DFT results

r2SCAN+rVV10 run on a-GeSiSbS (atomic ratio Ge:Si:Sb:S = 50:11:9:30) (remark: a learned potential made the glass; this method failed its lab check; its conductivities tend to be low) finished: 600 K thermal conductivity by the Allen-Feldman (AF) method = 0.242 W/(m·K)